{"compound": "Na4CaSi2Se6", "space_group": "C2", "method": "r2SCAN", "average Bader volume per Na atom [Å^3]": 10.0, "average Bader volume per Ca atom [Å^3]": 14.1, "average Bader volume per Si atom [Å^3]": 10.8, "average Bader volume per Se atom [Å^3]": 41.1}
{"compound": "Mg6ZnBi", "space_group": "Amm2", "method": "r2SCAN", "average Bader volume per Mg atom [Å^3]": 11.1, "average Bader volume per Zn atom [Å^3]": 40.5, "average Bader volume per Bi atom [Å^3]": 49.8}
{"compound": "YPd6Au6", "space_group": "Immm", "method": "r2SCAN", "average Bader volume per Y atom [Å^3]": 15.1, "average Bader volume per Pd atom [Å^3]": 15.4, "average Bader volume per Au atom [Å^3]": 20.2}
{"compound": "PbFe(TeO3)2", "space_group": "C2/c", "method": "r2SCAN+U+rVV10", "average Bader volume per Pb atom [Å^3]": 21.3, "average Bader volume per Fe atom [Å^3]": 14.4, "average Bader volume per Te atom [Å^3]": 21.4, "average Bader volume per O atom [Å^3]": 15.2}
{"compound": "Y2Cu7Ga3", "space_group": "P2/m", "method": "r2SCAN", "average Bader volume per Y atom [Å^3]": 15.4, "average Bader volume per Cu atom [Å^3]": 14.5, "average Bader volume per Ga atom [Å^3]": 16.8}
{"compound": "BaCa2V2O8", "space_group": "R-3", "method": "r2SCAN", "average Bader volume per Ba atom [Å^3]": 22.6, "average Bader volume per Ca atom [Å^3]": 11.9, "average Bader volume per V atom [Å^3]": 7.3, "average Bader volume per O atom [Å^3]": 14.5}
{"compound": "AgSbF4", "space_group": "I4_1md", "method": "r2SCAN", "average Bader volume per Ag atom [Å^3]": 23.2, "average Bader volume per Sb atom [Å^3]": 14.9, "average Bader volume per F atom [Å^3]": 16.1}
{"compound": "LaCu3Al2", "space_group": "Cmmm", "method": "r2SCAN", "average Bader volume per La atom [Å^3]": 21.4, "average Bader volume per Cu atom [Å^3]": 17.3, "average Bader volume per Al atom [Å^3]": 13.8}
{"compound": "SrBiO2Cl", "space_group": "Cmcm", "method": "r2SCAN", "average Bader volume per Sr atom [Å^3]": 18.1, "average Bader volume per Bi atom [Å^3]": 21.3, "average Bader volume per O atom [Å^3]": 14.5, "average Bader volume per Cl atom [Å^3]": 32.0}
{"compound": "LaPdAg", "space_group": "Pnma", "method": "r2SCAN", "average Bader volume per La atom [Å^3]": 22.3, "average Bader volume per Pd atom [Å^3]": 23.9, "average Bader volume per Ag atom [Å^3]": 21.9}
{"compound": "C12H14O2S", "space_group": "P2_1", "method": "r2SCAN+rVV10", "average Bader volume per C atom [Å^3]": 9.6, "average Bader volume per H atom [Å^3]": 6.2, "average Bader volume per O atom [Å^3]": 17.7, "average Bader volume per S atom [Å^3]": 14.9}
{"compound": "Cs2MnPdBr6", "space_group": "Fm-3m", "method": "r2SCAN+U+rVV10", "average Bader volume per Cs atom [Å^3]": 35.7, "average Bader volume per Mn atom [Å^3]": 11.8, "average Bader volume per Pd atom [Å^3]": 16.9, "average Bader volume per Br atom [Å^3]": 33.4}